DFT results

Zr2CrPd (space group P4/mmm, no. 123) was studied in DFT (r2SCAN), where its Zr local moment equals -0.35 μB and its Cr local moment equals 2.31 μB.
Rb4NaPu3O8 (space group R-3m, no. 166) was studied in DFT (r2SCAN), where its Pu local moment equals 3.88 μB.
Y4CoRh (space group C2/c, no. 15) was studied in DFT (r2SCAN), where its Co local moment equals -1.12 μB and its Rh local moment equals 0.06 μB.
Within DFT (r2SCAN), ScTi2Fe3 (space group P4/mmm) is found to have a Sc local moment of -0.48 μB and a Ti local moment of -0.96 μB.
Within r2SCAN+U, CrSnO4 (space group P21/c) is found to have a Cr local moment of 1.84 μB.
TlMnMoO6 (space group P312, no. 149) was studied in r2SCAN+U, where its Tl local moment equals 0.03 μB, its Mn local moment equals 2.70 μB and its Mo local moment equals 0.12 μB.
Sc6InGa (space group P4/mmm, no. 123) was studied in DFT (r2SCAN), where its In local moment equals -0.07 μB and its Ga local moment equals -0.09 μB.
Within r2SCAN+U, CaBiCr2O6 (space group Pmn21, no. 31) is found to have a Bi local moment of -0.04 μB and a Cr local moment of 2.23 μB.
Within DFT (r2SCAN), CrCo3Ni4 (space group I4/mmm, no. 139) is found to have a Cr local moment of 1.87 μB and a Ni local moment of 0.61 μB.
Within DFT (r2SCAN), Fe3NiPt4 (space group Pmma, no. 51) is found to have a Ni local moment of 0.92 μB.
Within DFT (r2SCAN), Nb2(PO4)3 (space group C2/c, no. 15) is found to have a Nb local moment of 0.25 μB.
Within DFT (r2SCAN), Tl2BiW3O12 (space group R-3m, no. 166) is found to have a Bi local moment of 0.09 μB.
Within DFT (r2SCAN), TaFeNi2 (space group P4/mmm) is found to have a Ta local moment of -0.36 μB, a Fe local moment of 1.89 μB and a Ni local moment of -0.16 μB.
Co5PdSe8 (space group F-43m, no. 216) was studied in DFT (r2SCAN), where its Pd local moment equals -0.15 μB.
Ba4Y2Cu5PdO14 (space group Fmmm, no. 69) was studied in r2SCAN+U, where its Pd local moment equals 0.40 μB.
Rb6AmO6 (space group R-3, no. 148) was studied in DFT (r2SCAN), where its Am local moment equals 3.38 μB.